First-principles data

scalar-relativistic LDA predicts that a neutral Tl atom interacting with a neutral Bi atom in vacuum (lowest potential curve found, separated-atom asymptote set to zero) (remark: not checked against measurements; lacks spin-orbit coupling, which matters here) has an interaction energy (1.2 Å apart) of 177.8 eV, an interaction energy (1.3 Å apart) of 114.4 eV, an interaction energy (1.4 Å apart) of 73.80 eV, an interaction energy (1.5 Å apart) of 47.54 eV, an interaction energy (1.6 Å apart) of 30.40 eV and an interaction energy (1.8 Å apart) of 11.73 eV. GGA-PBEsol gives polar o-Hf0.5Zr0.5O2 with 6.25% of the cations replaced by Ge ((111) layer strained biaxially by +2%, random alloy modelled by a single Hf15Zr15Ge2O64 SQS, no domain walls, long axis as 1 and polarization direction as 3, fluorite taken as the nonpolar reference) (remark: not checked against measurements) a piezoelectric constant e31 of -3.44 C/m², a piezoelectric constant e32 of -2.24 C/m², a piezoelectric constant e15 of -0.63 C/m² and a piezoelectric constant e24 of 0.79 C/m². r2SCAN on r2SCAN+rVV10 geometries gives the reaction Si-OH + HCl → Si-Cl + H2O of one molecule with one Si-OH bond in non-crystalline SiO2 with 1 mol of OH per 6 mol of Si (simulation cell Si36O75H6) (for one reaction site picked to give a low-energy transition state, where O joining 1 H and 1 Si at 118° is displaced from Si bonded to 4 O, breaking a 1.62 Å bond) (remark: the same calculation in r2SCAN+rVV10 missed its lab check on reaction energies; the glass is a bond-switching model) a reaction energy (from the free gas and the empty glass, with the by-product removed to the gas, negative if favourable) of 0.22 eV. RPBE//rev-vdW-DF2 gives the reaction Mo(CH2CHCH2)Cp(CO)2* + H* → MoCp(CO)2* + CH3CHCH2* on Mo(111) (remark: the path may rise further; only an estimate, as no saddle converged) an activation barrier from the separately adsorbed reactants of 0.85 eV.